1. YAg5Zn2 (No. 71): r2SCAN average volume of yttrium atoms by Bader partitioning 17.5 Å³, average volume of silver atoms by Bader partitioning 20.1 Å³, average volume of zinc atoms by Bader partitioning 15.9 Å³
2. Hf2ON2 (No. 1): r2SCAN splitting of the top two valence bands 0.01 eV
3. C16H20O2 (No. 2): HSE06 calculated E_g (direct) 3.82 eV, calculated E_g (with SOC) 3.76 eV
4. lanthanum sesquioxide (No. 167): r2SCAN stiffness coefficient c11 212 GPa, stiffness coefficient c12 121 GPa, stiffness coefficient c13 69.9 GPa, stiffness coefficient c33 105 GPa, stiffness coefficient c44 39.4 GPa, stiffness coefficient c14 3.8 GPa
5. Sc2Zn16Al (R3m): r2SCAN bulk resistivity times mean free path along the axis where the product is largest 22.3 ×10⁻¹⁶ Ω m²
6. FeNi2Au (No. 47): r2SCAN Re(ε) at 633 nm -12, Im(ε) at 633 nm 25
7. La2RhSn3 (No. 8): r2SCAN density of electronic states at ε_F 0.75 per eV per atom
8. Ca5InAl2 (No. 140): r2SCAN mean Bader effective charge Q_B of Ca 1.29 e, mean Bader effective charge Q_B of In -2.76 e, mean Bader effective charge Q_B of Al -1.84 e
9. SrF4 (No. 12): r2SCAN+SOC spin splitting of the valence band 0.00 meV, linear spin-splitting coefficient for holes 0.00 eV Å, conduction-electron spin splitting 0.00 meV, conduction-band spin-splitting constant α 0.00 eV Å
10. AgPuSe2 (No. 113): r2SCAN+rVV10 centroid of the occupied Se 4p PDOS (E_VBM = 0) -2.96 eV
11. MnB2S4O16 (No. 14): r2SCAN+U ratio of bulk modulus to shear modulus 2.10, compressional wave velocity 5.07 km s⁻¹, transverse sound velocity 2.73 km s⁻¹, mean sound speed 3.05 km s⁻¹, T_D 394 K, minimum phonon thermal conductivity 1.1 W/m·K
12. GeVS2 (No. 194): r2SCAN shear modulus of elasticity 43.0 GPa, E-modulus 110 GPa, ν 0.28, volumetric mass density 4.45 g/cm3, modulus of hydrostatic compression 82.4 GPa, elastic anisotropy (universal index) 1.9
13. MoFe4Pt (No. 216): r2SCAN net magnetic moment μ 1.42 μB/atom
14. KTlGeS3 (No. 12): r2SCAN+rVV10 electron mass parallel to the b-axis 0.66 m_0, electron m* at 2° relative to [10−1] 1.0 m_0, m_e* at 21° from the ab-plane normal 3.1 m_0
15. SrPt2Zn2 (P4/nmm): r2SCAN average volume of strontium atoms by Bader partitioning 17.8 Å³, average volume of platinum atoms by Bader partitioning 25.5 Å³, average volume of zinc atoms by Bader partitioning 14.0 Å³
16. Ti10Sb6P (P-31m), 121Sb Mössbauer spectrum: r2SCAN Sb IS vs. InSb 1.97 mm/s, antimony nuclear quadrupole coupling e²Qq 5.03 mm/s, EFG tensor eigenvalue V_zz for Sb 11.5 ×10²¹ V/m², EFG asymmetry (Sb) 0.98